First-principles data

According to harmonic transition-state theory on rev-vdW-DF2, Ru(acac)2(CO)<sub>2</sub>* → Ru(acac)(CO)<sub>2</sub>* + acac* (acac = acetylacetonate) on Ru(0001) with a preadsorbed O layer of 7.5 per nm² (1.59 nm² cell, acac: acetylacetonate) (remark: this method missed its lab check on clean surfaces' barriers; any barrier to entering the layer is left out; only an estimate, as no saddle converged; may be too fast, as any rise to the separated fragments isn't counted) has a log10 of the probability of reaction per impinging gas molecule at 300 °C, provided the layer does not block it of 0.0.
At the harmonic transition-state theory on optB88-vdW//rev-vdW-DF2 level, the reaction Ir(Me-amd)(CO)2* → Ir(CH3NC(CH3)NCH2)(CO)2* + H* on Ir(111) precovered with 11.2 Al per nm² (1.61 nm² cell, Me-amd: N,N'-dimethylacetamidinate) (remark: the same calculation in rev-vdW-DF2 missed its lab check on clean surfaces' barriers; the barrier may be far too high, as the path may not begin at the reactant's lowest pose; the search may have missed a lower arrangement of the layer; only an estimate, as no saddle converged; may be too fast, as any rise to the separated fragments isn't counted) shows a log₁₀ of the surface reaction probability per collision from the gas phase at 300 °C of 0.0.
At the harmonic transition-state theory on r2SCAN+rVV10//rev-vdW-DF2 level, the reaction CH3CH2OH* → CH3CHOH* + H* on Mo(110) precovered with 1.7 C6H6 per nm² (1.75 nm² cell) (remark: the same calculation in rev-vdW-DF2 missed its lab check on clean surfaces' barriers; any barrier to entering the layer is left out) shows a log10 of the probability of reaction per impinging gas molecule at 300 °C, provided the layer does not block it of -1.2.
According to harmonic transition-state theory on r2SCAN+rVV10//rev-vdW-DF2, the reaction RhCp(CO)2* → Rh(CO)2* + (Cp)* on Rh(211) precovered with 1.7 (Cp) per nm² (lateral cell area: 1.78 nm²) (remark: the same calculation in rev-vdW-DF2 missed its lab check on clean surfaces' barriers; the layer rearranges into a higher form than its reference, and a lower one may exist; the search may have missed a lower arrangement of the layer; the slab's lower magnetic state isn't used; may be too fast, as any rise to the separated fragments isn't counted) has a log10 of the probability of reaction per impinging gas molecule at 300 °C, provided the layer does not block it of 0.0.